Computed values

PBEsol gives CaIr2In2 (I4/mmm) (started as I4/mmm) a formation enthalpy of -0.3 eV/atom.
r²SCAN predicts that Li<sub>2</sub>GeBr<sub>4</sub> (No. 139) has a formation enthalpy of -1.1 eV/atom.
PET-OMat-S (machine-learned potential) gives Mn<sub>4</sub>CuC<sub>2</sub>As (No. 187) a formation enthalpy of 0.0 eV/atom.
LAK predicts that nickel silicide (Ni<sub>5</sub>Si) (No. 65) (FM) (remark: doubtful: it includes the strain energy of another functional's geometry) has a formation enthalpy of -0.2 eV/atom.